Computed values

| Compound | Space group | Theory | Mean nearest-neighbour (NN) distance of cesium for a coordination number of 20 [Å] | Mean nearest-neighbour (NN) distance of rubidium for a coordination number of 20 [Å] |
|---|---|---|---|---|
| monoclinic CsRbLa2Si8 | No. 5 | DFT (PBEsol) | 3.692 | 3.687 |